* Y₂Sc₃AlN₆ (C2), neutral vacancy on the aluminum sublattice, 48-atom supercell, referenced to the pure elements: hybrid DFT (HSE06) (remark: doubtful: it includes the strain energy of another functional's geometry) E_form 8.02 eV
* Ga5Al3Sb8 (Amm2), neutral Ga vacancy (site 2 of 3), 32-atom cell, from the pure elements: optB86b-vdW (remark: doubtful: it includes the strain energy of another functional's geometry) E_form 1.93 eV
* InGaP2 (P3m1), neutral P vacancy (next to 3 Ga and 1 In), 36-atom cell, from the pure elements: DFT (PBEsol) (remark: doubtful) E_form 2.75 eV
* Y₄SiSeS₂ (P2/m), neutral vacancy on the selenium sublattice, 32-atom supercell, referenced to the pure elements: r²SCAN-L (remark: doubtful: it includes the strain energy of another functional's geometry) E_form 4.37 eV